Simulation summary

compound; case; theory; remark; result
amorphous multicomponent oxide with In, Ga and Zn cations in a mole ratio of 1:3:6; "Zn atom (bonded to 4 O; 2.89 Å from the defect) at an O vacancy with one H 4.2 Å away (charge -1; as H on metal; the missing O was bonded to 1 Ga and 3 Zn; the metals nearest to the vacant site are Zn at 1.4 Å, Zn at 1.4 Å, Zn at 1.6 Å, Zn at 3.4 Å and Zn at 3.4 Å)"; r2SCAN meta-GGA; "such values missed their lab check; a learned potential made the glass; metals trap two of the electrons, and in HSE06 such forms are almost never as stable as charge +1; the sign means little, as η is near 1"; "⁶⁷Zn quadrupole coupling C_Q (eQV_zz/h) 35.5 MHz; electric field gradient asymmetry parameter 0.94"
amorphous multicomponent oxide with In, Ga and Zn cations in a mole ratio of 1:1:4; Zn atom (bonded to 4 O at 1.94 to 2.02 Å) (the higher in coupling of 2 such), pristine, quenched model 6; r2SCAN meta-GGA; "such values missed their lab check; a learned potential made the glass"; "⁶⁷Zn quadrupole coupling C_Q (eQV_zz/h) 23.5 MHz; electric field gradient asymmetry parameter 0.20"
amorphous multicomponent oxide with In, Ga and Zn cations in a mole ratio of 3:1:1; "Zn atom (bonded to 4 O; 2.78 Å from the defect) at an O vacancy holding one H (charge +1; as H on metal; the missing O was bonded to 3 In; nearest metals In at 2.0 Å, In at 2.1 Å, In at 2.3 Å, Zn at 2.8 Å and Ga at 3.3 Å)"; LAK on r2SCAN geometries; "such values missed their lab check; a learned potential made the glass; includes a lasting rearrangement of the glass"; ⁶⁷Zn quadrupole coupling C_Q (eQV_zz/h) 20.8 MHz
amorphous multicomponent oxide with In, Ga and Zn cations in a mole ratio of 1:1:2; "Zn atom (bonded to 5 O; to 4 O without the defect; 2.45 Å from the defect) at an O vacancy with one H 4.8 Å away (charge -1; as H on metal; the missing O was bonded to 1 In and 2 Zn; the metals nearest to the vacant site are In at 1.4 Å, Zn at 2.0 Å, Zn at 2.5 Å, Zn at 3.1 Å and Zn at 3.3 Å)"; LAK on r2SCAN geometries; "such values missed their lab check; a learned potential made the glass; metals trap two of the electrons, and in HSE06 such forms are almost never as stable as charge +1"; ⁶⁷Zn quadrupole coupling C_Q (eQV_zz/h) 32.4 MHz
amorphous multicomponent oxide with In, Ga and Zn cations in a mole ratio of 2:1:3; "Zn atom (bonded to 5 O; 3.17 Å from the defect) at two interstitial H from a split H2 (charge 0; as one H on metal and a hydroxyl; the metals nearest to either H are Zn at 1.7 Å, Zn at 1.8 Å, Zn at 2.2 Å, In at 2.6 Å and In at 2.8 Å)"; r2SCAN meta-GGA; "such values missed their lab check; a learned potential made the glass"; "⁶⁷Zn quadrupole coupling C_Q (eQV_zz/h) -21.0 MHz; electric field gradient asymmetry parameter 0.73"
amorphous oxide of In and Zn in the atomic ratio 1:5; Zn atom (bonded to 4 O at 1.98 to 2.02 Å) (the higher in coupling of 2 such), pristine, quenched model 5; HSE06 on r2SCAN geometries; "such values missed their lab check; a learned potential made the glass"; ⁶⁷Zn quadrupole coupling C_Q (eQV_zz/h) 18.7 MHz
amorphous multicomponent oxide with In, Ga and Zn cations in a mole ratio of 1:2:1; "Zn atom (bonded to 4 O; 3.68 Å from the defect) at an O vacancy (charge 0; the missing O was bonded to 2 Ga and 1 Zn; nearest metals Zn at 1.6 Å, Ga at 1.7 Å, Ga at 2.3 Å, Ga at 2.8 Å and Zn at 3.7 Å)"; r2SCAN meta-GGA; "such values missed their lab check; a learned potential made the glass"; "⁶⁷Zn quadrupole coupling C_Q (eQV_zz/h) -27.0 MHz; electric field gradient asymmetry parameter 0.45"
amorphous multicomponent oxide with In, Ga and Zn cations in a mole ratio of 1:3:2; "Zn atom (bonded to 4 O and 1 H; to 4 O without the defect; 1.78 Å from the defect) at interstitial H (charge -1; as H on metal; nearest metals Ga at 1.6 Å, Zn at 1.8 Å, Ga at 3.1 Å, In at 3.2 Å and Ga at 3.3 Å)"; HSE06 on r2SCAN geometries; "such values missed their lab check; a learned potential made the glass; usually not the lowest form at this charge"; ⁶⁷Zn quadrupole coupling C_Q (eQV_zz/h) 14.8 MHz